Simulation summary

[r²SCAN on HSE06 geometries] m-ZrO2, Ru at the Zr position, charge -3, spin 1/2, about C1 symmetry, nucleus: O with 1 Ru at 2.06 Å and 3 Zr at 2.10 to 2.22 Å, 2.06 Å from the atom with the most spin (remark: this charge is never the stable one; in a test radical the isotropic part was over 25% off the all-electron value): isotropic ¹⁷O hyperfine coupling a = -12.6 MHz, axial ¹⁷O hyperfine coupling b (A∥ = a + 2b) = -7.40 MHz
[PBEsol on HSE06 geometries] alpha-Al2O3 (space group R-3c), Be on Al's site, charge 0, spin 1/2, about C1 symmetry, nucleus: O with 4 Al at 1.87 to 2.03 Å, 2.46 Å from the atom with the most spin: isotropic ¹⁷O hyperfine coupling a = -12.9 MHz, axial ¹⁷O hyperfine coupling b (A∥ = a + 2b) = -26.4 MHz, quadrupole coupling eQVzz/h of ¹⁷O = -1.09 MHz, net spin on the atom (in its Voronoi cell) = 0.163 electrons
[PBEsol on HSE06 geometries] monoclinic HfO2 (space group P2_1/c), In-Ta pair (In_{Hf}–Ta_{Hf}), charge -1, spin 1/2, about C1 symmetry, nucleus: O with 1 Hf at 2.01 Å, 1 Ta at 2.01 Å and 1 In at 2.24 Å, 2.01 Å from the atom with the most spin: isotropic ¹⁷O hyperfine coupling a = 4.29 MHz, axial ¹⁷O hyperfine coupling b (A∥ = a + 2b) = -2.16 MHz, net spin on the atom (in its Voronoi cell) = 0.031 electrons